Simulation summary

| Compound | Symmetry | Case | Theory | Result |
|---|---|---|---|---|
| Hf4AlC2Te | P-6m2 | (11-20)-oriented surface, 6.7 Å thick film | r²SCAN | mean nearest-neighbour distance 2.334 Å; slab thickness between the outermost nuclei 6.573 Å; shortest interatomic distance d_min 2.150 Å |
| Sc2Sb | P4/nmm | (101) surface, 7.3 Å film | r²SCAN | mean nearest-neighbour distance 2.853 Å; slab thickness between the outermost nuclei 5.636 Å; shortest interatomic distance d_min 2.738 Å |
| Pd2CuAl3 | P-3m1 | (11-20) surface, 4.3 Å film | r²SCAN | mean nearest-neighbour distance 2.567 Å; slab thickness between the outermost nuclei 2.155 Å; shortest interatomic distance d_min 2.560 Å |
| GaAlP2 | P21/m | (001) surface, 6.4 Å film | HSE | mean nearest-neighbour distance 2.289 Å; slab thickness between the outermost nuclei 7.699 Å; shortest interatomic distance d_min 2.287 Å |
| Bi3AsSe2 | C2/c | (010)-oriented surface, 6.9 Å thick film | r²SCAN | mean nearest-neighbour distance 2.857 Å; slab thickness between the outermost nuclei 4.803 Å; shortest interatomic distance d_min 2.787 Å |
| HfTa4Nb5 | P4/mmm | (110) surface, 9.3 Å film | r²SCAN | mean nearest-neighbour distance 2.754 Å; slab thickness between the outermost nuclei 7.049 Å; shortest interatomic distance d_min 2.707 Å |
| SbP5 | P2_1/m | (001)-oriented surface, 5.4 Å thick film | r²SCAN | mean nearest-neighbour distance 2.261 Å; slab thickness between the outermost nuclei 4.721 Å; shortest interatomic distance d_min 2.199 Å |
| Cs5CuSb2 | R-3m | (11-20)-oriented surface, 12.7 Å thick film | HSE | mean nearest-neighbour distance 3.278 Å; slab thickness between the outermost nuclei 10.91 Å; shortest interatomic distance d_min 2.521 Å |
| CaRh2GaGe | I4mm | (100)-oriented surface, 10.4 Å thick film | r²SCAN | mean nearest-neighbour distance 2.557 Å; slab thickness between the outermost nuclei 8.620 Å; shortest interatomic distance d_min 2.369 Å |
| Ni3CuSn3 | Cm | (010)-oriented surface, 4.0 Å thick film | r²SCAN | mean nearest-neighbour distance 2.440 Å; slab thickness between the outermost nuclei 2.434 Å; shortest interatomic distance d_min 2.368 Å |
| Cs2AgAuCl2Br4 | I4/mmm | (100) surface, 7.5 Å film | HSE | mean nearest-neighbour distance 2.646 Å; slab thickness between the outermost nuclei 7.428 Å; shortest interatomic distance d_min 2.346 Å |
| LaScP2 | R-3m | (11-20) surface, 11.9 Å film | GGA-PBEsol | mean nearest-neighbour distance 2.670 Å; slab thickness between the outermost nuclei 10.03 Å; shortest interatomic distance d_min 2.527 Å |
| K2TlPO4 | Imm2 | (100)-oriented surface, 8.5 Å thick film | HSE | mean nearest-neighbour distance 1.917 Å; slab thickness between the outermost nuclei 7.926 Å; shortest interatomic distance d_min 1.520 Å |
| Ag3CuIn | Pnma | (100)-oriented surface, 7.0 Å thick film | r²SCAN | mean nearest-neighbour distance 2.678 Å; slab thickness between the outermost nuclei 6.200 Å; shortest interatomic distance d_min 2.422 Å |
| Hf3S3Se2Te | Cm | atomically thin sheet, 2 monolayers | HSE06+D3 | mean nearest-neighbour distance 2.589 Å; thickness d from the bottommost to the topmost atom 9.865 Å; average spacing between adjacent layers 6.425 Å |
| TiNbPdZn | P4mm | (110)-oriented surface, 5.9 Å thick film | r²SCAN | mean nearest-neighbour distance 2.671 Å; slab thickness between the outermost nuclei 4.065 Å; shortest interatomic distance d_min 2.648 Å |